Simulation summary

InGa3Sb4 (P-43m) (-0.75% biaxial strain in the (111) plane) was studied in optB88-vdW (remark: doubtful: it includes the strain energy of another functional's geometry), where its total energy per atom referenced to zero strain equals 0.936 meV atom⁻¹.